Calculated properties

| crystal | symmetry | method | remark | result |
|---|---|---|---|---|
| AgIn5Te4Se4 | P-42m | r2SCAN | By 300 K the gap moves by over half of itself, which is too much for a theory of second order | band edge's slope at 300 K (conduction edge at a fixed lattice) -0.21 meV/K; band edge's zero point shift (conduction edge at a fixed lattice) -21 meV; band edge's shift at 300 K (conduction edge at a fixed lattice) -73 meV |
| strontium cyanate (SrC2O2N2) | R3c | r2SCAN | - | electronic permittivity 3.01; ionic permittivity 5.87; refractive index 1.73; birefringence 0.297; reflectance below the gap 0.072; electronic polarisability 8.21 Å³ per formula unit |